Simulation summary

Task: estimate the hybrid DFT (HSE06) result for the Zr_Y-V_O associate in cubic yttrium oxide in Ia-3, No. 206 (charge 0, spin 1/2, on the Y site with 6 O at a mean 2.28 Å, about C1 symmetry, nucleus: Y with 5 O at 2.23 to 2.32 Å, 4.3 Å from the atom with the most spin) (remark: the isotropic part lacks core polarization).
Answer: A_iso(⁸⁹Y) -35.3 MHz and ⁸⁹Y uniaxial hyperfine constant (A∥ − a_iso)/2 -3.81 MHz

Q: What does DFT (r2SCAN) give for N on Se's site in 2H-WSe2 in P63/mmc (2H polytype, at the measured lattice, charge -1, C3v symmetry, local vibrational mode: the 3rd highest of 3, mostly of atoms other than the defect's N, in a phonon gap)?
A: The largest single-atom fractional contribution to the mode kinetic energy among the 3 W neighbors 2.02 Å away from the N of the defect is 0.21, the kinetic energy fraction of the mode localized on the 2nd largest contributor of the 3 W neighbors at 2.02 Å from the defect N is 0.19 and the 3rd highest kinetic energy distribution (KED) fraction among the 3 tungsten atoms 2.02 Å from the defect's nitrogen is 0.18.

Q: What does DFT (r2SCAN) give for In diffusing by the vacancy mechanism in Ti2AlC in P63/mmc, No. 194 (on Al's site, paired with a vacancy of Al)?
A: The Bader charge of In in the lowest-energy configuration is -1.13 e, the magnetic moment of In in the lowest-energy state is 0 μB, the ground-state relaxation volume is 4.5 Å³, the shortest In-Ti distance in the lowest-energy state is 2.87 Å and the shortest In-Al distance in the lowest-energy state is 3.09 Å.

Task: estimate the hybrid DFT (HSE06) result for oxygen vacancy near the a-La2O3/a-HfO2 interface (1.3 Å into the amorphous HfO2 from interface 1, at a site bonded to 3 Hf + 1 La) (remark: one site in one model).
Answer: net spin magnetic moment in charge state 0 0.00 μB and minimum Hf-La distance across the vacancy (q = 0) 3.40 Å